First-principles data

Crystal  Symmetry  System  Functional  Electron affinity [eV]
GaAlAsSb  Pmm2  (100) surface, 10.5 Å film  HISS  4.1
PbSnSe2(100) surface  P4/nmm  4.4-Å-thick slab  HISS  3.3